Simulation summary

Crystal	Space group	measured	Theory	ΔHf [eV/atom]
La3Bi2Se	P-3m1	-	PBEsol	-1.4
Hf2AlC MAX phase	-	-	r2SCAN	-0.8
Ti3Au	Cmcm	-	r2SCAN	-0.3
gamma-selenium dioxide	Pmc2_1	SeO2 (tetragonal, P42/mbc): formation enthalpy -225.4 kJ/mol (298.15 K)	r²SCAN+rVV10	-0.7
Ca6RuO8	Fm-3m	-	r2SCAN	-2.8
Nd2Pt2O7	Fd-3m	-	HSE06	-2.0
CaY2Te4	C2/m	-	r2SCAN	-1.8
HgZrS2	C2/m	-	r²SCAN+rVV10	-1.3
MgTiN2	R-3m	-	r2SCAN	-1.6
V-phase Sc2AlSi2	-	-	r²SCAN+rVV10	-0.8
In4Sb2S9	P-3c1	-	r²SCAN+rVV10	-0.6
Ir7Zn5B3	Pmma	-	r2SCAN	-0.3
MoTeSe	P-3m1	-	r²SCAN+rVV10	-0.5
BaMg3TiN4	Cm	-	r2SCAN	-1.2
ScAl2Ge2	P-3m1	-	r2SCAN	-0.4
hexagonal rubidium hexafluorogermanate	P6_3mc	-	r²SCAN+rVV10	-3.0